First-principles data

r²SCAN gives the TaS2/AlGaN2(0001) contact an interface energy of 0.77 J/m².

r²SCAN predicts that the CrSi/AlN(000-1) contact has an interface energy of 2.53 J/m².

r²SCAN gives the ZrCr2/AlGaAs2(110) contact an interface energy of 0.00 J/m².

r²SCAN gives CrPt3 on GaN(0001) an interface energy of 1.20 J/m².

r²SCAN predicts that the EuSi2/AlSb(110) contact has an interface energy of 0.37 J/m².

r²SCAN predicts that the Nb3Ga2/AlGaAs2(001) contact has an interface energy of 1.25 J/m².

r²SCAN predicts that AuPb2 on Ge(111) has an interface energy of 0.54 J/m².

r²SCAN predicts that the Pt/F-terminated diamond(100) contact has an interface energy of -2.32 J/m².

r²SCAN predicts that the TaN/Si(110) contact has an interface energy of 0.55 J/m².

r²SCAN gives Au on AlGaAs2(001) an interface energy of 0.48 J/m².

r²SCAN gives the MoN/α-Ga2O3(11-20) contact an interface energy of 0.18 J/m².

r²SCAN predicts that the Mg2La/GaN(10-10) contact has an interface energy of -0.97 J/m².